Simulation summary

MoTi₂Ge₂Si₄, thin film exposing the (001) face, around 13 Å in thickness, indices relative to the ordered structure's axes, outermost Si exchanged for Sn
functional: DFT (PBEsol)
density of states within about 0.2 eV of the Fermi level: 0.645 states/eV per atom
spin polarisation near the Fermi level: 14.70 %
largest spin moment on one atom: 0.500 μB

In₄PdPt₂ (10-11) (space group No. 166), slab thickness = 10.8 Å
functional: r2SCAN meta-GGA
remark: doubtful: the k-mesh, or the interpolation on it, may be too coarse
density of states within about 0.2 eV of the Fermi level: 0.400 states/eV per atom

HfSc₃C₂S₂ (space group No. 156)
functional: HSE06 hybrid DFT
density of states within about 0.2 eV of the Fermi level: 0.215 states/eV per atom

Ga₂Mo₃TiC₂ (11-20) (space group No. 156), slab thickness = 6.1 Å
functional: HSE06 hybrid DFT
density of states within about 0.2 eV of the Fermi level: 0.420 states/eV per atom

Ag₃Pd₂Mg₃ (10-10) (space group No. 189), slab thickness = 18.8 Å
functional: r²SCAN+SOC
density of states within about 0.2 eV of the Fermi level: 0.318 states/eV per atom

Al₈CuRh₂ (010) (space group No. 12), slab thickness = 20.4 Å
functional: AM05
density of states within about 0.2 eV of the Fermi level: 0.351 states/eV per atom

In₄AuPd (space group No. 123)
functional: DFT (PBEsol)
density of states within about 0.2 eV of the Fermi level: 0.341 states/eV per atom

GaIrZr₄ (space group No. 97)
functional: r²SCAN+SOC
density of states within about 0.2 eV of the Fermi level: 0.873 states/eV per atom